Simulation summary

Compound & Space group & System & Method & Remark & Substitution energy [eV] \\
\hline
orthorhombic NbSn₅ & Pmma & tantalum substituting for niobium, 1 in 4 & r2SCAN & - & 0.53 \\
tetragonal SiS₂ & I-42d & manganese substituting for silicon, 1 in 8 & MACE-MPA-0 (machine-learned potential) & - & 1.48 \\
In5SnSb3Te & P1 & Ge substituting for In (site 5 of 5), 1 in 15 & PBEsol & - & 1.01 \\
tetragonal Mg₃TiNi₄ & P4/mmm & iron substituting for nickel (9-fold site), 1 in 16 & r2SCAN & doubtful & 0.82 \\
ZrTa5Al2C4 & P-3m1 & Nb substituting for Ta (site 3 of 3), 1 in 20 & r2SCAN & - & 0.10 \\
orthorhombic CuGeO₃ & Pmma & phosphorus substituting for oxygen (3-fold site), 1 in 24 & MACE-MPA-0+D3(BJ) (machine-learned potential) & not the ground state & 3.68 \\
monoclinic Fe₁₁Si & C2/m & osmium substituting for iron (site 1 of 5), 1 in 33 & optPBE-vdW & doubtful: it includes the strain energy of another functional's geometry & 0.77 \\
tetragonal CaNiAsN & P4/nmm & titanium substituting for calcium, 1 in 8 & HSE06 & - & 0.24 \\
La2Cr2C3 & C2/m & Fe substituting for Cr, 1 in 8 & mBEEF & doubtful: it includes the strain energy of another functional's geometry & 0.13 \\
SrNi4In2 & I4/mcm & Sn substituting for In, 1 in 8 & PET-OMat-S (machine-learned potential) & - & -0.39 \\
hexagonal V₂CrB₆ & P6/mmm & niobium substituting for vanadium, 1 in 12 & PBEsol & - & 0.43 \\
Sn₄SSe₇ & - & antimony substituting for selenium (site 7 of 7) in a sheet, 1 in 21 & r2SCAN & doubtful & 1.88 \\